Simulation summary

At the r²SCAN level, Co1 Ni1 O5 P1 [C2/c, No. 15] shows a mean atomic volume of 10.1 Å³/atom.